First-principles data

## LiCa2AlAs2Se (space group P2/m)
r²SCAN results
ion-clamped dielectric constant (r²SCAN): 6.99

## ZnSc3InGa4TiO15 (space group C2)
r²SCAN results
ion-clamped dielectric constant (r²SCAN): 4.02

## MgHgSi2N4 (space group I-4)
r²SCAN results
ion-clamped dielectric constant (r²SCAN): 5.38

## Mg3RuI8 (space group P63mc)
r²SCAN results
ion-clamped dielectric constant (r²SCAN): 4.90

## LiBiS2 (space group C2/c)
r²SCAN results
ion-clamped dielectric constant (r²SCAN): 10.28

## MgZnTeSe (space group R3m)
r²SCAN results
ion-clamped dielectric constant (r²SCAN): 5.88

## NaAgAl2F8 (space group Amm2)
r²SCAN results
ion-clamped dielectric constant (r²SCAN): 2.03

## Na5In2Ga3O10 (space group C2/m)
r²SCAN results
ion-clamped dielectric constant (r²SCAN): 3.43

## Li2CuAs (space group F-43m)
r²SCAN results
ion-clamped dielectric constant (r²SCAN): 13.06

## K2MgTiO4 (space group Pca21)
r²SCAN results
ion-clamped dielectric constant (r²SCAN): 2.85

## Zn4In8Se15S (space group R3m)
r²SCAN results
ion-clamped dielectric constant (r²SCAN): 8.20

## Ca3CdZnAs2S2 (space group R-3m)
r²SCAN results
ion-clamped dielectric constant (r²SCAN): 7.30

## HgZnGa3As3Se2 (space group P1)
r²SCAN results
ion-clamped dielectric constant (r²SCAN): 9.98

## Rb2CaCdF6 (space group P4/mcc)
r²SCAN results
ion-clamped dielectric constant (r²SCAN): 2.18

## K3TlTiO2F4 (space group Cm)
r²SCAN results
ion-clamped dielectric constant (r²SCAN): 3.06

## TiGe2O6 (space group Pbcn)
r²SCAN results
ion-clamped dielectric constant (r²SCAN): 5.02

## NaGaTe2 (space group I4/mcm)
r²SCAN results
ion-clamped dielectric constant (r²SCAN): 8.35

## Ta3O7Br (space group Cmcm)
r²SCAN results
ion-clamped dielectric constant (r²SCAN): 4.65

## IrSiTe (space group P21/c)
r²SCAN results
ion-clamped dielectric constant (r²SCAN): 16.42

## LaTiSbO6 (space group P2/m)
r²SCAN results
ion-clamped dielectric constant (r²SCAN): 4.15

## CdZnIn4Se4S4 (space group Pm)
r²SCAN results
ion-clamped dielectric constant (r²SCAN): 6.64

## LiZnSnSbO6 (space group Pnn2)
r²SCAN results
ion-clamped dielectric constant (r²SCAN): 3.85

## PON (phosphoryl nitride) (space group I212121)
r²SCAN results
ion-clamped dielectric constant (r²SCAN): 3.04

## In3AlAs4 (space group P-43m)
r²SCAN results
ion-clamped dielectric constant (r²SCAN): 10.96